formula	symmetry	system	method	remark	result
Ca3AsP	Pm-3m	-	DFT (PBEsol)	-	ρ 2.456 g/cm^3; mean nearest-neighbour distance 2.895 Å; a-axis length 5.347 Å; average of the 12 shortest interatomic distances from the P site 3.781 Å
LaYAl2O6	R32, No. 155	-	DFT (PBE)	-	ρ 5.813 g/cm^3; mean nearest-neighbour distance 2.003 Å; a-axis length 5.362 Å; c 13.00 Å; average of the 3 shortest interatomic distances from the Y site 2.290 Å
Sr2TiNbO6	Fm-3m, No. 225	uniaxial strain ε = +0.5% along [110]	DFT (PBEsol)	-	ρ 5.510 g/cm^3; mean nearest-neighbour distance 2.133 Å; shortest Nb–X distance (X in the first shell) 1.991 Å; longest Nb–X distance (X = first-shell neighbor) 1.995 Å; average strain perpendicular to the loading direction -0.137 %
Ga6As	R-3m	-	DFT (PBE)	-	ρ 4.847 g/cm^3; mean nearest-neighbour distance 2.454 Å; a-axis length 8.203 Å; c 17.40 Å; average of the 6 shortest interatomic distances from the Ga site 2.621 Å
TiPtSiP	P4/nmm, No. 129	-	DFT (PBEsol)	-	ρ 8.610 g/cm^3; mean nearest-neighbour distance 2.574 Å; a-axis length 3.649 Å; c 8.747 Å; average of the 12 shortest interatomic distances from the Ti site 2.790 Å
HfZrS4	I41/a	-	DFT (PBE)	-	ρ 5.270 g/cm^3; mean nearest-neighbour distance 2.488 Å; a-axis length 6.231 Å; c 12.92 Å; average of the 2 shortest interatomic distances from the S site 2.545 Å
As2RuFeO6	R3m, No. 160	-	DFT (PBEsol)	doubtful	ρ 5.190 g/cm^3; mean nearest-neighbour distance 1.866 Å; a-axis length 5.522 Å; c 14.64 Å; average of the 6 shortest interatomic distances from the As site 2.388 Å
Rb2Au2Ti2PN3	Fmm2, No. 42	-	DFT (PBEsol)	-	ρ 5.144 g/cm^3; mean nearest-neighbour distance 2.151 Å; a-axis length 6.517 Å; lattice constant b 8.796 Å; c 16.53 Å; average of the 4 shortest interatomic distances from the Au site 2.541 Å